{"formula": "ThAu2", "sg": "P6/mmm", "case": "(10-10) surface, ending in half a plane of Au over Th and, on the other side, ending in half a plane of Au over Au", "xc": "DFT (r2SCAN)", "γ_avg [J/m2]": 1.48, "average tensile surface stress (τ11 + τ22)/2 [N/m]": 0.9}
{"formula": "NaZnP", "sg": "No. 129", "case": "Mg-on-Na substitution, in the growth limit that most favours this defect", "xc": "r2SCAN with HSE06 band edges", "formation energy for EF in the middle of the band gap [eV]": 1.03}
{"formula": "monoclinic TaS3", "sg": "P21/m", "case": "(10-1) surface, ending in S over 2 S", "xc": "r2SCAN+rVV10", "surface energy per unit area [J/m2]": 0.19}
{"formula": "InOF (indium oxyfluoride)", "sg": "No. 70", "case": "(011) slab, a half layer of F termination above O, from the bulk band edges", "xc": "hybrid DFT (HSE06)", "E_vac − E_VBM [eV]": 7.86}